[DFT-r2SCAN] ruthenium grain boundary diffusion in fcc iridium at the Σ9 (221)[1-10] symmetric tilt GB (remark: this method missed its lab check): activation energy for migration of the Ru–vacancy pair on Ir sites along [1-10] = 1.62 eV, activation energy for migration of the Ru–vacancy pair on Ir sites along [11-4] = 1.77 eV